| Compound | Symmetry | Case | Method | Result | experiment |
|---|---|---|---|---|---|
| Fe2KAs2 | I4/mmm, no. 139 | - | GGA-PBE | density of electronic states g(E) within roughly 0.2 eV on either side of the Fermi level 0.765 states/eV per atom; spin polarization near the Fermi level -64.69 %; maximum atom-resolved spin moment 1.105 μ_B | - |
| PbSiC2 | P-3m1, no. 164 | - | rev-vdW-DF2 | density of electronic states g(E) within roughly 0.2 eV on either side of the Fermi level 0.445 states/eV per atom | - |
| AgCsF3 | I4/mcm, no. 140 | (100)-plane biaxial strain: -3.6% | rSCAN | density of electronic states g(E) within roughly 0.2 eV on either side of the Fermi level 0.204 states/eV per atom | - |
| SnZr3 | Fm-3m, no. 225 | lattice parameters set to Ti3Sn values | PW91 | density of electronic states g(E) within roughly 0.2 eV on either side of the Fermi level 1.067 states/eV per atom; mean magnitude of the group velocity on the Fermi surface 3.088 10⁵ m/s | - |
| α-zirconium monosilicide | - | (010) biaxial strain, ε_∥ = +1.5%, ε_⊥ = 0 | GGA-PBE | density of electronic states g(E) within roughly 0.2 eV on either side of the Fermi level 0.284 states/eV per atom; elastic strain energy 8.061 meV atom⁻¹; mean biaxial stress (tension positive) 4.693 GPa | - |
| HgNi | P4/mmm, no. 123 | lattice parameters set to PdHg values | GGA-PBE | density of electronic states g(E) within roughly 0.2 eV on either side of the Fermi level 0.573 states/eV per atom; mean magnitude of the group velocity on the Fermi surface 4.942 10⁵ m/s; maximum atom-resolved spin moment 0.000 μ_B | - |
| WTaCN | R3m, no. 160 | - | GGA-PBEsol | density of electronic states g(E) within roughly 0.2 eV on either side of the Fermi level 0.317 states/eV per atom; mean magnitude of the group velocity on the Fermi surface 6.754 10⁵ m/s | - |
| NiRuSi4 | R-3m, no. 166 | at p = 9 GPa | WC | density of electronic states g(E) within roughly 0.2 eV on either side of the Fermi level 0.325 states/eV per atom | - |
| B2 TiNi | Pm-3m, no. 221 | - | GGA-PBE | density of electronic states g(E) within roughly 0.2 eV on either side of the Fermi level 1.412 states/eV per atom; mean magnitude of the group velocity on the Fermi surface 3.344 10⁵ m/s | - |
| hexagonal close-packed iridium | - | - | RPBE | density of electronic states g(E) within roughly 0.2 eV on either side of the Fermi level 1.261 states/eV per atom; mean magnitude of the group velocity on the Fermi surface 5.150 10⁵ m/s | - |
| SnAgCu2 | Fm-3m, no. 225 | (001)-plane biaxial strain: +2.25% | SCAN | density of electronic states g(E) within roughly 0.2 eV on either side of the Fermi level 0.215 states/eV per atom; mean magnitude of the group velocity on the Fermi surface 12.38 10⁵ m/s | - |
| rock-salt InAs | Fm-3m | - | r²SCAN | density of electronic states g(E) within roughly 0.2 eV on either side of the Fermi level 0.539 states/eV per atom; mean magnitude of the group velocity on the Fermi surface 7.938 10⁵ m/s; Hill shear modulus 32.59 GPa; VRH-averaged elastic modulus E 85.06 GPa; C11 150.0 GPa; C12 34.01 GPa | InAs (F-43m): shear modulus 28 GPa, Young's modulus 74 GPa |
| ordered TiSi0.5Ge0.5 | C2/m, no. 12 | - | GGA-PBE | density of electronic states g(E) within roughly 0.2 eV on either side of the Fermi level 0.587 states/eV per atom; mean magnitude of the group velocity on the Fermi surface 3.711 10⁵ m/s | - |
| SbTe3 | R3m, no. 160 | - | MS2 | density of electronic states g(E) within roughly 0.2 eV on either side of the Fermi level 0.609 states/eV per atom; mean magnitude of the group velocity on the Fermi surface 7.898 10⁵ m/s | - |
| BiSnAu2 | P-6m2, no. 187 | - | GGA-PBE | density of electronic states g(E) within roughly 0.2 eV on either side of the Fermi level 0.418 states/eV per atom | - |
| Cd2CaBaO4 | P4/mmm, no. 123 | - | GGA-PBEsol | density of electronic states g(E) within roughly 0.2 eV on either side of the Fermi level 0.097 states/eV per atom | - |